Calculated properties

## ScNbS4 in P2/m, sheet, 1 layer
PBE+D3(BJ) results
electron work function: 6.08 eV

## (001) FeB-type HfSi surface in Pnma, #62, film 5.2 angstroms in thickness
PBE+SOC results
electron work function: 4.16 eV

## (110) half-Heusler YPtSb surface, film 11.5 angstroms in thickness
r2SCAN results
electron work function: 3.61 eV

## (100) CoNiSi surface in Pnma, #62, film 9.8 angstroms in thickness
PBE results
electron work function: 4.28 eV

## Pt$_{2}$GeSi, (010)-oriented film, about 12 Å thick, orientation given in the ordered crystal's axes, with tin in place of the outermost germanium
PBE results
electron work function: 4.43 eV

## MnFeNi2 in Pmmm, (110) surface, 8.0 Å film
PBEsol results
remark: not the ground state
electron work function: 4.84 eV

## (001) Ruddlesden-Popper Sr$_{2}$MnO$_{4}$ surface, film 18.8 angstroms in thickness
AM05 results
remark: not the ground state; doubtful
electron work function: 2.73 eV

## SrAl$_{4}$, (100)-oriented film, thickness ≈ 9 Å
PBEsol results
electron work function: 3.78 eV

## (100) TiAl3-type TaPd$_{3}$ surface, film 7.9 angstroms in thickness
r²SCAN+rVV10 results
electron work function: 4.79 eV

## (110) LaSb$_{2}$ surface in Cmce, #64, film 6.7 angstroms in thickness
PBE results
electron work function: 3.77 eV

## TaNbS2Se2 in C2/m, sheet, 2 layers
LDA results
electron work function: 5.28 eV

## (0001) Te surface in P3$_{1}$21, #152, film 10.0 angstroms in thickness
HSE06 results
electron work function: 4.78 eV
lab value: Te (P3121): work function = 4.8 eV (approximate value)

## IrPtGeSi in P21/m, (010) surface, 7.2 Å film
PBEsol results
electron work function: 4.85 eV

## TaNbP2 in Pc, (010) surface, 4.7 Å film
PBEsol results
electron work function: 4.67 eV

## Mg2Sn in P-62m, (10-10) surface, 9.7 Å film
AM05 results
electron work function: 3.48 eV

## VGe$_{2}$As in R3m, #160, two-dimensional structure, 2-layer slab
LDA results
electron work function: 4.75 eV